Computed values

With OFR2, we obtain for Ta2Nb3Ti2 (R-3m) a formation energy per atom of 0.1 eV/atom.
Calculations on Co3Ga2Ge (Cmmm) (spins ferromagnetic) with PBEsol yield a formation energy per atom of -0.3 eV/atom.
With TM, we obtain for BaPb₆Pt₂Sr (Amm2) (remark: doubtful: it includes the strain energy of another functional's geometry) a formation energy per atom of -0.4 eV/atom.
With PET-OMAD-S (machine-learned potential), we obtain for PRh₆Sn₃Sr (P6̄m2) a formation energy per atom of -0.6 eV/atom.
Calculations on Al₂NSn (P6₃/mmc) with HSE06 (remark: doubtful: it includes the strain energy of another functional's geometry) yield a formation energy per atom of -0.1 eV/atom.
With HSE06, we obtain for As₄BaCaMn₈ (P2/m) (remark: doubtful: it includes the strain energy of another functional's geometry) a formation energy per atom of -0.4 eV/atom.
Calculations on F₆NiRu (P312) with PBEsol yield a formation energy per atom of -1.7 eV/atom.
With PBEsol, we obtain for SbVZr₂ (P4/mmm) a formation energy per atom of -0.3 eV/atom.
With PBEsol, we obtain for wurtzite zinc polonide a formation energy per atom of -0.1 eV/atom.
Calculations on NbWCr2 (Fm-3m) with PBEsol yield a formation energy per atom of 0.0 eV/atom.
With LDA, we obtain for P₄Sr₃Zn₂ (C2/m) (remark: doubtful: it includes the strain energy of another functional's geometry) a formation energy per atom of -0.9 eV/atom.
Calculations on cubic antiperovskite Ca₃GeO with r²SCAN yield a formation energy per atom of -1.7 eV/atom.